First-principles data

r2SCAN+rVV10 gives the etch step (*O)2Si(OH)2 + HF(g) + HF(g) → (*O)2SiF(OH) + HF(g) + H2O(g) (HF replacing OH, with a second HF as the proton's relay) on amorphous SiO2 surface with 4.1 OH nm⁻² (Si site with initial Si–O bond lengths of 1.60, 1.63, 1.64 and 1.64 Å, cell area 1.45 nm²) (remark: not checked against measurements; one patch of a glass that a learned potential made; one site of one small amorphous model; the surface is metastable, as it has a lower form) a pre-reaction coadsorption energy of both molecules, negative when bound of -1.33 eV, an energy of the separated products relative to the separated reactants of -0.23 eV, a reaction energy from the separated reactants to the separated products, at the best site found of -0.31 eV, a reaction energy to the adsorbed products, referenced to the separated reactants, excluding desorption of -1.13 eV and an energy required to desorb both product molecules into the gas phase of 0.91 eV.